Q: What does HSE06 hybrid DFT give for the complex formed by substitutional oxygen on the nitrogen site and substitutional lithium on the gallium site (O(N)–Li(Ga)) in gallium nitride (GaN) (net spin 1 μB at charge 0 and 0 μB at charge -1) (remark: such barriers missed their lab check, and real ones can be far lower)?
A: The classical electron-capture energy barrier from the crossing of the configuration-coordinate curves, initial charge 0 is 0.82 eV.

Q: What does RPBE//rev-vdW-DF2 give for HCOO adsorbate on Ru(0001) predosed with 1.3 dmbd per square nanometre (1.59 nm² cell, dmbd: 2,3-dimethylbutadiene) (remark: the same calculation in rev-vdW-DF2 missed its lab check on clean surfaces; the clean surface's cell may differ in width)?
A: The ΔE_ads relative to the clean surface (positive = weaker adsorption) is 0.04 eV.

Task: estimate the DD-RSH-CAM result for a titanium interstitial (Tiᵢ) in zinc-blende ZnS (remark: a lower state may be missing; a charge may not be stable; this method missed its lab check).
Answer: highest stable charge q 4 e

Task: estimate the TASK result for a Si vacancy with added 2 H near the interface of pseudomorphic Si0.5Ge0.5 on Si(001) (3.4 Å into the Si from interface 1) (remark: one site in one model; one charge is only metastable; the same calculation in HSE06 missed its lab check).
Answer: -1/-2 CTL relative to the Si₀.₅Ge₀.₅ VBM 0.78 eV

Q: What does r2SCAN+rVV10 give for AlN:Mg,Si (8.33 and 8.33 cat%, respectively), layered hexagonal structure with the layers fixed flat (clamped to the wurtzite phase's (0001) plane at +1% biaxial strain, one quasi-random Al40Mg4Si4N48 cell)?
A: The average Bader charge of Al is 2.53 e, the average Bader charge of Mg is 1.70 e, the average Bader charge of Si is 3.18 e and the average Bader charge of N is -2.51 e.

Task: estimate the TASK on r2SCAN geometries result for ZnO (space group P6_3mc) doped with 5.9×10²⁰ cm⁻³ of As replacing 1.39% of the Zn atoms (periodic array of neutral dopants, at the undoped r2SCAN lattice, site symmetry m, no spin-orbit coupling) (remark: not checked against measurements; another form is close in energy, and other methods may prefer it; one dopant per cell can't show mixed charge states).
Answer: n/ND 1

Q: What does non-spin-polarized r2SCAN+rVV10//rev-vdW-DF2 give for the reaction SiClF* → SiCl* + F* on NiSi(010) (remark: the same calculation in rev-vdW-DF2 missed its lab check; these minima needn't be the lowest)?
A: The forward barrier height from the neighbouring reactant-side minimum to the transition state is 0.053 eV and the reverse reaction barrier, Eb,rev, from the minimum reached by downhill relaxation from the TS to the product side is 0.838 eV.

Q: What does HSE06-D3(BJ)//r2SCAN+rVV10 give for the reaction O-H* + GeMe4 → O-GeMe3* + CH4 (first ligand exchange) on hydroxylated α-Al2O3(0001), with 15.3 bridging OH per nm² (1.37 nm² cell)?
A: The computed thin-slab Eg including surface states prior to reaction is 5.66 eV, the vacuum-referenced highest occupied level of the unreacted slab is -6.32 eV, the lowest unoccupied energy level of the starting slab with respect to vacuum is -0.67 eV, the computed band gap of the thin slab at the transition state (surface states included) is 3.79 eV, the computed electronic gap of the thin slab model with its surface states following the reaction and release of any volatile product is 4.46 eV and the highest occupied level of the slab relative to the vacuum level after the reaction and removal of any gaseous product is -5.16 eV.

Task: estimate the transition-state theory on PBEsol with r2SCAN+rVV10's prefactor result for an isolated Ni adatom at the B-type step (triangular microfacet) on Au(111) (remark: the same calculation in r2SCAN+rVV10 missed its lab check on barriers; the adatom is metastable, as it's lower once it enters or rearranges the surface).
Answer: Γ_hop per path on the terrace at 25 °C 1.1e+10 s⁻¹ and Γ_hop per path on the terrace at 100 °C 3e+10 s⁻¹

Q: What does rev-vdW-DF2 on r2SCAN+rVV10 geometries give for the reaction Zn-O + HF → Zn-F + H-O of one molecule with one Zn-O bond in ZnSnO₃ with an amorphous structure (at one 2 Å bond picked for a low transition state and for a low product, with the attacked Zn bonded to 4 O, and the leaving O to 1 Zn and 2 Sn at angles of 102° and 117° to the bond) (remark: the same calculation in r2SCAN+rVV10 missed its lab check on reaction energies; a learned potential made the glass; other bonds change too; the search is unsure in glasses with a metal; the molecule falls apart with no barrier; the attacked bond doesn't fully break; includes a lasting rearrangement of the glass)?
A: The overall reaction energy from the free gas molecule and guest-free glass to the product (negative if downhill) is -1.21 eV.

Task: estimate the rev-vdW-DF2 on r2SCAN+rVV10 geometries result for one CO molecule on free-standing monolayer 1H-MoS₂ with a vacancy of one Mo and all its six S neighbours (remark: r2SCAN+rVV10 missed its lab check on the few such cases measured; the molecule can also react with the sheet).
Answer: physisorption energy (negative if bound) -0.146 eV

Task: estimate the transition-state theory on ωB97M-V//r2SCAN+rVV10 with a CCSD(T) cluster correction result for the reaction GeH3* → GeH* + H2(g) (elimination from an adsorbed fragment; the group's H leaves with one of its own H atoms) at two bonded surface atoms (Ge-GeH3 and Ge-H) on otherwise H-terminated Si(110) (1.25 nm² cell) (remark: not checked against measurements; a higher saddle may lie on the way; the surface rearranged as it relaxed).
Answer: log10 k (k in s⁻¹) at 400 °C -0.5, log10 k (k in s⁻¹) at 600 °C 2.7, log10 k (k in s⁻¹) at 800 °C 4.7 and log10 k (k in s⁻¹) at 1000 °C 6.1

Task: estimate the ωB97X-D3(BJ) result for gaseous PdCl2(cod)⁻ (doublet, rearranged, anion of: dichloro(1,5-cyclooctadiene)palladium).
Answer: zero point energy (ZPE) 5.031 eV

Task: estimate the r2SCAN meta-GGA result for a Ga atom (bonded to 5 O; 3.65 Å from the defect) at interstitial H (charge -1; as a hydroxyl; nearest metals Ga at 2.4 Å, Ga at 2.5 Å, In at 2.5 Å, Ga at 3.3 Å and Ga at 3.5 Å) in amorphous multicomponent oxide with In, Ga and Zn cations in a mole ratio of 1:4:1 (remark: such values missed their lab check; a learned potential made the glass; the structure isn't a minimum in HSE06; metals trap two of the electrons, and in HSE06 such forms are almost never as stable as charge +1; includes a lasting rearrangement of the glass).
Answer: ⁷¹Ga NMR quadrupolar coupling parameter C_Q 14.6 MHz and asymmetry ηQ of the quadrupole coupling tensor 0.33

Q: What does r2SCAN meta-GGA give for a near-interfacial O vacancy in the Al₂O₃/GaAs(001) heterostructure (As-terminated substrate) (5.9 Å into the amorphous Al2O3 from interface 1, the upper As-terminated (001) face of GaAs against Al2O3, at a site bonded to 3 Al, Fermi level at the VBM of GaAs, against O2 molecules) (remark: one site in one model; includes a wider rearrangement of the stack; not converged with the cell's size; a lower structure may be missing; not checked against measurements)?
A: The formation energy for a defect charge of +2 is 8.23 eV.

Q: What does r2SCAN meta-GGA give for a Zn atom (bonded to 4 O at 1.88 to 2.04 Å) in amorphous multicomponent oxide with In, Ga and Zn cations in a mole ratio of 1:1:4 (defect-free, quenched sample 5) (remark: such values missed their lab check; a learned potential made the glass)?
A: The C_Q(⁶⁷Zn) is -25.5 MHz and the asymmetry ηQ of the quadrupole coupling tensor is 0.60.

Task: estimate the r2SCAN+rVV10 result for the removal of one surface atom as WF4(g) on initially bare W(100), after adsorbing 5.0 F per nm² (0.80 nm² cell) (remark: not checked against measurements; an upper bound; r2SCAN+rVV10's magnetism here may be an artefact).
Answer: lowest-energy removal cost among the sites examined, any ligands taken off the surface 8.64 eV

Q: What does r2SCAN+rVV10//rev-vdW-DF2 give for the reaction Ir(C2H4)2(acac)* + O* → Ir(CH3C(O)CC(CH3)O)(C2H4)2* + OH* on Ir(211) precovered with 7.7 O per nm² (1.82 nm² cell, acac: acetylacetonate) (remark: the same calculation in rev-vdW-DF2 missed its lab check on clean surfaces' barriers; the barrier may be too high, as the path starts above the reactants' lowest state; the clean surface's cell may differ in width; it binds differently on the clean surface)?
A: The ΔETS relative to the clean surface (gas-phase reference for both) is 3.03 eV.

Task: estimate the harmonic transition-state theory on RPBE//rev-vdW-DF2 result for the surface reaction CH₂CCHCHCHCCH_ads → CHCCHCHCHCCH_ads + H_ads on single-crystal Rh(100).
Answer: log₁₀ of the forward rate constant kf (s⁻¹) at 200 °C 10.9, log₁₀ of the forward rate constant kf (s⁻¹) at 300 °C 11.3, log₁₀ of the forward rate constant kf (s⁻¹) at 400 °C 11.6, log10 of the reverse rate constant in s⁻¹ at 300 °C, per site at unit coverages 7.1 and log10 of the probability of reaction per surface impingement from the gas at 300 °C 0.0

Task: estimate the rev-vdW-DF2 result for an ordered monolayer of the silanetriol C2H8O3Si (O-H* + R-Si(OH)3 → O-Si(OH)2R* + H2O, R = ethyl) on 4H-polytype SiC(0001) with every topmost Si atom bearing one OH (4.07 molecules per nm², 1 per cell) (remark: this kind of calculation missed its lab check; on the hexagonally stacked one of this polytype's two terraces; the silanes aren't cross-linked).
Answer: z_max(molecules) − z_max(uncoated surface), excluding H atoms 4.2 Å

Q: What does RPBE//rev-vdW-DF2 give for Al(CH₃CH(CH₂)CH₃)2(ads) + ZrI₄(ads) → Al(CH₃CH(CH₂)CH₃)2I(ads) + ZrI₃(ads) on Al-terminated D0₂₃-ZrAl₃(110) (remark: close to its periodic image, so may depend on the cell's size)?
A: The activation energy Ea (reference: reactants adsorbed separately) is 0.76 eV.

Task: estimate the r2SCAN meta-GGA result for the complex formed by an oxygen interstitial and a sulfur substitutional (Oᵢ–S(Si)) in silicon (Si) (in its lowest form at each charge).
Answer: min eig(Pij), elastic dipole tensor, q = +1, EF − E_VBM = 0 (positive for expansion) -0.3 eV, intermediate principal value of the force dipole tensor (elastic dipole, positive for dilation of the crystal) in the +1 charge state, EF at the valence band top 6.5 eV and maximum principal elastic dipole, charge +1, EF − E_VBM = 0 (positive for expansion) 17.1 eV

Task: estimate the ωB97M-V/SMD//B3LYP-D4 result for the second transition state in the aqueous cleavage of the Si-H bond of Si(SiH3)3-H (a cluster model of silicon) by F⁻ (6 further explicit waters, etchant at 1 mol/L, associative path; at this point: Si-H breaks and H transfer).
Answer: Wiberg bond index of the Si–H bond to the leaving group 0.11, intrinsic atomic orbital (IAO) charge on the Si center 0.50 e and IAO atomic charge on the departing H atom -0.21 e

Q: What does HSE06 on r2SCAN geometries give for an In atom (bonded to 4 O and 1 H; to 5 O without the defect; 1.95 Å from the defect) at an O vacancy holding one H (charge +1; as H on metal; the missing O was bonded to 2 In and 1 Ga; nearest metals Ga at 2.0 Å, In at 2.1 Å, In at 2.2 Å, In at 3.4 Å and In at 3.6 Å) in amorphous indium gallium oxide with an atomic In:Ga ratio of 2:1 (remark: such values missed their lab check, which had only other elements; a learned potential made the glass; includes a lasting rearrangement of the glass)?
A: The C_Q(¹¹⁵In) is -144 MHz.